{"formula": "a shorted capacitor of polar (Pca21) Hf0.5Zr0.5O2 (001) between Mo(110) electrodes", "case": "8 cation planes thick, ordered alloy, bcc Mo strained to fit the film, abrupt single-domain model, polarization counted from cubic fluorite, polarized from bottom to top, with one O vacancy between cation planes 5 and 6 from the bottom, on a site that is fourfold in the bulk, one per 79 Å², neutral cell", "xc": "LDA on r2SCAN+rVV10 geometries", "remark": "not checked against measurements", "vacancy creation energy referred to O2 at 0 K, with no correction [eV]": 6.44}
{"formula": "shorted FeCAP made of (001)-oriented Pca21 Hf0.5Zr0.5O2 and (111)-oriented, titanium-terminated TiN electrodes", "case": "8 cation planes thick, ordered alloy, rock-salt TiN strained to fit the film, abrupt single-domain model, polarization counted from cubic fluorite, polarized from bottom to top, with one O vacancy between cation planes 1 and 2 from the bottom, on a site that is fourfold in the bulk, one per 79 Å², neutral cell", "xc": "spin-polarized r2SCAN+rVV10 on geometries relaxed without spin", "remark": "not checked against measurements; the film became distorted at an interface", "vacancy creation energy referred to O2 at 0 K, with no correction [eV]": 6.37}
{"formula": "a shorted capacitor of polar (Pca21) Hf0.5Zr0.5O2 (111) between Ru(0001) electrodes", "case": "6 cation planes thick, ordered alloy, hcp Ru strained to fit the film, abrupt single-domain model, polarization counted from cubic fluorite, polarized from bottom to top, with one O vacancy in the outermost layer at the top interface, one per 45 Å², neutral cell", "xc": "RPBE on r2SCAN+rVV10 geometries", "remark": "not checked against measurements", "vacancy creation energy referred to O2 at 0 K, with no correction [eV]": 3.32}
{"formula": "a shorted capacitor of polar (Pca21) Hf0.5Zr0.5O2 (111) between Rh(111) electrodes", "case": "6 cation planes thick, ordered alloy, fcc Rh strained to fit the film, abrupt single-domain model, polarization counted from cubic fluorite, polarized from bottom to top, with one O vacancy just above cation plane 5 from the bottom (by its place in the cubic fluorite), on a site that is fourfold in the bulk, one per 45 Å², neutral cell", "xc": "LDA on r2SCAN+rVV10 geometries", "remark": "not checked against measurements", "vacancy creation energy referred to O2 at 0 K, with no correction [eV]": 5.85}